Simulation summary

| crystal | symmetry | functional | remark | result |
|---|---|---|---|---|
| Ca2ZnSn3 | P63/mmc | r2SCAN | - | stiffness matrix element C11 103 GPa; stiffness matrix element C12 36.5 GPa; stiffness matrix element C13 25.6 GPa; stiffness matrix element C33 45.8 GPa; stiffness matrix element C44 27.8 GPa |
| orthorhombic BiSbSe₃ | Pnma, orthorhombic | r²SCAN+rVV10 | - | stiffness matrix element C11 31.6 GPa; stiffness matrix element C12 18.1 GPa; stiffness matrix element C13 17.1 GPa; stiffness matrix element C22 78.9 GPa; stiffness matrix element C23 26.0 GPa; stiffness matrix element C33 63.8 GPa |
| Pd₄Te₃Br₄ | P1̄, triclinic | r²SCAN+rVV10 | - | stiffness matrix element C44 7.3 GPa; stiffness matrix element C55 8.7 GPa; stiffness matrix element C66 6.8 GPa; stiffness matrix element C14 -3.0 GPa; stiffness matrix element C15 0.2 GPa; stiffness matrix element C16 -1.0 GPa |
| C₈H₁₂Ag₂N₄O₆S | C2/c, monoclinic | r²SCAN+rVV10 | - | stiffness matrix element C11 71.8 GPa; stiffness matrix element C12 43.4 GPa; stiffness matrix element C13 25.5 GPa; stiffness matrix element C22 35.6 GPa; stiffness matrix element C23 18.3 GPa; stiffness matrix element C33 42.8 GPa |
| C₁₈H₂₂Br₄Hg₂S₂ | P1̄, triclinic | r²SCAN+rVV10 | - | stiffness matrix element C24 0.2 GPa; stiffness matrix element C25 -0.4 GPa; stiffness matrix element C26 -0.5 GPa; stiffness matrix element C34 2.8 GPa; stiffness matrix element C35 3.3 GPa; stiffness matrix element C36 1.1 GPa |
| La8P3Se4S | R-3m | r²SCAN+rVV10 | - | stiffness matrix element C11 132 GPa; stiffness matrix element C12 40.5 GPa; stiffness matrix element C13 59.3 GPa; stiffness matrix element C33 113 GPa; stiffness matrix element C44 63.2 GPa; stiffness matrix element C14 -25.7 GPa |
| La2TeS | R-3m | r²SCAN+rVV10 | - | stiffness matrix element C11 116 GPa; stiffness matrix element C12 40.9 GPa; stiffness matrix element C13 54.8 GPa; stiffness matrix element C33 106 GPa; stiffness matrix element C44 56.9 GPa; stiffness matrix element C14 26.9 GPa |
| GdNbO₄ | I4₁/a, tetragonal | r2SCAN | elastically unstable | stiffness matrix element C16 51.1 GPa |
| Pd2In2Al | P-3m1 | r2SCAN | - | stiffness matrix element C11 173 GPa; stiffness matrix element C12 95.2 GPa; stiffness matrix element C13 76.4 GPa; stiffness matrix element C33 218 GPa; stiffness matrix element C44 58.9 GPa; stiffness matrix element C14 -2.3 GPa |
| CuFe₃(PO₄)₄ | Pm, monoclinic | r²SCAN+U | - | stiffness matrix element C46 6.6 GPa |
| C₁₄H₁₀N₂O₄PtS₄ | P1̄, triclinic | r²SCAN+rVV10 | - | stiffness matrix element C24 4.4 GPa; stiffness matrix element C25 -4.3 GPa; stiffness matrix element C26 0.0 GPa; stiffness matrix element C34 23.7 GPa; stiffness matrix element C35 -38.3 GPa; stiffness matrix element C36 -16.5 GPa |
| SiNF | Pmn2₁, orthorhombic | r²SCAN+rVV10 | - | stiffness matrix element C44 37.8 GPa; stiffness matrix element C55 131 GPa; stiffness matrix element C66 15.3 GPa |
| C₈H₈FNO | Cc, monoclinic | r²SCAN+rVV10 | - | stiffness matrix element C11 16.5 GPa; stiffness matrix element C12 14.9 GPa; stiffness matrix element C13 5.8 GPa; stiffness matrix element C22 21.5 GPa; stiffness matrix element C23 5.9 GPa; stiffness matrix element C33 33.3 GPa |
| InAsS₄ | I4̄, tetragonal | r²SCAN+rVV10 | - | stiffness matrix element C16 0.4 GPa |
| HfMoCr₄ | F4̄3m, cubic | r2SCAN | - | stiffness matrix element C11 315 GPa; stiffness matrix element C12 198 GPa; stiffness matrix element C44 83.0 GPa |
| double perovskite LiSr₂ReO₆ | I4/m, tetragonal | r2SCAN | - | stiffness matrix element C11 179 GPa; stiffness matrix element C12 38.9 GPa; stiffness matrix element C13 78.3 GPa; stiffness matrix element C33 138 GPa; stiffness matrix element C44 35.1 GPa; stiffness matrix element C66 40.2 GPa |